According to transition-state theory on HSE06-D3(BJ)//r²SCAN+rVV10, triethylaluminium adsorbed on amorphous SiO2 film surface with an areal OH density of 4.1/nm² (at a gas pressure of 10 Pa, in a 1.45 nm² simulation cell) (remark: not checked against measurements; one patch of a glass that a learned potential made; the slab has a lower form) has a log10 of the equilibrium fractional coverage by the intact molecule at 250 °C, ignoring reactions of -4.4.